DFT results

monoclinic V<sub>3</sub>TaHf<sub>2</sub>C<sub>4</sub> (space group C2, No. 5) was studied in WC (remark: doubtful: it includes the strain energy of another functional's geometry), where its ΔE<sub>mix</sub> vs. Immm HfV<sub>2</sub>C<sub>2</sub> and Immm HfTa<sub>2</sub>C<sub>2</sub> equals 18.86 meV/atom.